* Cu<sub>2</sub>ZnGeTe<sub>4</sub> (I-42m), neutral Cu-on-Ge antisite defect, -0.5% biaxial epitaxial strain on (001) (ordered-phase indexing), 32-atom simulation cell: DFT (PBEsol) average outward breathing displacement of the defect's nearest neighbours -0.125 angstrom, maximum displacement of a host atom from its unrelaxed position 0.125 angstrom
* ZrSSe (P3m1), nanosheet, 2-layer-thick film: PBE+D3(BJ) computed minimum direct band gap 1.191 eV
* AlOCl (Pmmn), nanosheet, 3-layer-thick film: HSE06@PBE computed electronic band gap 7.3 eV
* dhcp Cu, (0001) facet, 18.7 Å thick: MS2 (remark: doubtful: the k-mesh, or the interpolation on it, may be too coarse) WF 4.9 eV; vs measured: Cu (phase not stated): work function = 4.65 eV (clean surface in vacuum)
* K2CaC2O6 (R-3m), Sr substituting for K, 12.5% Sr: revPBE+D3(BJ) computed largest E<sub>g</sub> near the Fermi energy 4.347 eV, computed E<sub>LUMO</sub> − E<sub>HOMO</sub> 0.000 eV
* ordered PtGe<sub>0.5</sub>Si<sub>0.5</sub> (P2<sub>1</sub>/m): PET-OMAD-S (machine-learned potential) cell volume per atom 16 Å³ per atom
* ZnAl<sub>2</sub>O<sub>4</sub> (Cmcm): DFT (PBEsol) formation energy -2.6 eV atom⁻¹; vs measured: ZnAl2O4 (gahnite, Fd-3m): formation enthalpy = -493.6 kcal/mol (298 K)
* CuTaO<sub>3</sub> (R-3c), (11-20) facet, 7.8 Å thick: RPBE ionization potential (IP) 5.4 eV